Calculated properties

According to r2SCAN+rVV10, Sc2TiN (#71) has a net moment of 0.00 μB per atom.